First-principles data

At the RPBE level, an ultrathin sheet of 3R-niobium disulphide (2 layers) shows a WF of 6.01 eV.

At the PBE level, Cl substituting for Se in ZrSe2 in P-3m1 (under +0.75% of biaxial strain in the (0001) plane, 1 in 18) shows a computed widest gap in the density of states around EF of 0.300 eV and a computed E_gap (HOMO-LUMO) of 0.000 eV. Experimentally, undoped ZrSe2 (P-3m1) has a band gap of 1.2 eV.

At the PET-OMAD-S (machine-learned potential) level, Br₁₂CaCs₄PbSn₂ in I4/mmm shows an ω_max(Γ) of the simulation cell of 200.4 1/cm.

At the LDA level, a (11-20) slab of CoPd in R-3m (5.4 Å film) shows a net magnetic moment μ of 1.13 μ_B/atom.

At the PBE level, Sbᵢ⁰ in AuCuSb in Pmm2 (24-atom cell) shows an electronic DOS in a window of about ±0.4 eV centered on the Fermi energy of 0.338 states/eV per atom.

At the PBEsol level, O₄TiZr in P2₁/c shows an electron effective mass m* of 0.93 m₀.

At the PBE level, Fe substituting for Co in NbCoPb in Imm2 (under +3% of biaxial strain in the (110) plane, 12.5% Fe) shows a total spin magnetic moment of the cell of 1 Bohr magnetons and a maximum spin magnetic moment on a single atom of 1.225 Bohr magnetons.

At the r²SCAN level, Si_Sb (5-fold site) in a sheet of SSb₂Te₂ (1 in 12) shows a WF of 5.01 eV.

At the WC level, a (010) slab of TiW in Cmmm (11.3 Å film) shows a computed energy gap of 0.00 eV.

At the SevenNet-0 (machine-learned potential) level, ScTaO4 in Cmc21 shows an average volume per atom of 13.1 Å³ per atom.

At the PBEsol level, a neutral B interstitial in fluorite-type CoSi2 in Fm-3m (48-atom cell, from the pure elements) shows an E_f of 1.27 eV.

At the PBEsol level, a (100) slab of AgCeSb₂ in P4/nmm (8.7 Å film) shows an average nearest-neighbor distance of 2.924 Å, a distance between the top and bottom atomic planes of the slab of 6.822 Å and a shortest interatomic distance d_min of 2.706 Å.